DFT results

## Zr3W2 (I4/mmm)
PET-OMat-S (machine-learned potential) results
E_form: 0.19 eV per atom

## Ru3Ti (P63/mmc)
vdW-DF3-opt1 results
cell volume per atom: 13.9 Å³/atom

## Hf2Mo (Cmcm)
PBEsol results
average DOS within approximately ±0.2 eV of the Fermi level: 1.158 states/eV per atom
modulus of rigidity (Hill average): 47.33 GPa
Young's modulus (Voigt–Reuss–Hill average): 127.2 GPa
VRH Poisson's ratio: 0.343
aggregate compressional wave velocity VP: 3.891 km/s
isotropic aggregate VS: 1.901 km/s

## HfSiGe2O8 (Cmmm), cell parameters taken from HfTiGe2O8
r2SCAN0 results
calculated smallest direct gap: 4.758 eV